- face-centered cubic Au: revTPSS E_f 0.0 eV per atom
- Ag₂ZnSiTe₄ (space group I4̄2m): r2SCAN+rVV10 E_f -0.2 eV per atom
- α-AuSe (space group C2/m): optB86b-vdW net spin moment 0.0 Bohr magnetons per atom
- Cu₂BeSiTe₄ (space group I4̄2m): Boltzmann equation in r2SCAN+rVV10 wave-like tunneling fraction of the lattice thermal conductivity at 300 K from the Boltzmann transport equation with r2SCAN 0.53 %, ratio of largest to smallest principal lattice thermal conductivity at 300 K from the phonon Boltzmann equation at the r²SCAN level 1.29, lowest directional κL at 300 K (r2SCAN, phonon BTE) 12.27 W/(m K), r2SCAN Boltzmann-equation mean phonon linewidth relative to frequency at 300 K 0.86 %, average lattice thermal conductivity at 300 K (r2SCAN+rVV10) 14.64 W/(m K)
- D022 TiAl₃ (space group I4/mmm), (1 1 2) slab: r2SCAN vacuum work function 4.2 eV
- brownmillerite Ba₂In₂O₅: r2SCANh (remark: without LO-TO splitting) highest optical phonon frequency at Γ 657 1/cm
- Y3SiSe2 (space group Immm), spin-orbit: if heavy: r2SCAN line resistivity at 8 nm linewidth and 300 K (square cross-section, r2SCAN with any spin-orbit coupling correction) 31.8 μΩ·cm
- BaAg₂Au₃ (space group P6/mmm): r2SCAN calculated band gap Eg 0.0 eV